Calculated properties

r2SCAN+rVV10 gives an Au substitutional on Al in AlIn3As4 in P-43m (alloy with ordered site occupancies) a Q_Bader(Au), q = -1 of -0.23 e and a Q_Bader(Au), q = -2 of -0.28 e.